The Ta_Hf-C_O complex in monoclinic HfO2 in P21/c, No. 14 (charge +2, spin 1/2, on the O site with 3 Hf at a mean 2.08 Å, about C1 symmetry, nucleus: Hf with 7 O at 2.03 to 2.24 Å, 3.11 Å from the atom with the most spin) was studied in hybrid DFT (HSE06) (remark: hardly checked against measurements for such a metal; the isotropic part lacks core polarization), where its smallest-magnitude principal value of the ¹⁷⁷Hf hyperfine tensor equals 25.4 MHz, its ¹⁷⁷Hf principal hyperfine coupling constant (middle by magnitude) equals 25.7 MHz and its largest-magnitude principal value of the ¹⁷⁷Hf hyperfine tensor equals 31.3 MHz.
Sb on Hf's site in HfSiO4 in I41/amd (charge -2, spin 1/2, about D2d symmetry, nucleus: Hf with 8 O at 2.03 to 2.39 Å, 3.64 Å from the atom with the most spin, mean of 4 alike) was studied in hybrid DFT (HSE06) (remark: this charge is never the stable one; the isotropic part lacks core polarization), where its smallest-magnitude principal value of the ¹⁷⁷Hf hyperfine tensor equals -3.01 MHz, its ¹⁷⁷Hf principal hyperfine coupling constant (middle by magnitude) equals -4.21 MHz and its largest-magnitude principal value of the ¹⁷⁷Hf hyperfine tensor equals -5.54 MHz.
The N_O-Al_Zr complex in ordered Hf0.5Zr0.5O2 in Pc, No. 7 (polar orthorhombic phase, Hf and Zr in alternate (001) planes, charge -1, spin 1/2, on the O site with 1 Hf and 2 Zr at a mean 2.11 Å, about C1 symmetry, nucleus: Hf with 6 O at 2.02 to 2.32 Å and 1 N at 2.22 Å, 2.22 Å from the atom with the most spin) was studied in hybrid DFT (HSE06) (remark: the isotropic part lacks core polarization), where its smallest-magnitude principal value of the ¹⁷⁷Hf hyperfine tensor equals -19.7 MHz, its ¹⁷⁷Hf principal hyperfine coupling constant (middle by magnitude) equals -21.1 MHz and its largest-magnitude principal value of the ¹⁷⁷Hf hyperfine tensor equals -22.0 MHz.